Task: estimate the SG4 result for In<sub>2</sub>Ni<sub>3</sub> [P-3m1].
Answer: mean atomic volume 15.3 Å³/atom

Q: What does PBEsol give for Nb<sub>2</sub>V<sub>2</sub>O<sub>7</sub> [C2/m] (remark: doubtful)?
A: The mean atomic volume is 12.6 Å³/atom.

Task: estimate the PBEsol result for chalcopyrite SnMgSb<sub>2</sub>.
Answer: mean atomic volume 34.4 Å³/atom

Q: What does HSE06 give for GdPt3Ge [P4mm]?
A: The mean atomic volume is 18.7 Å³/atom.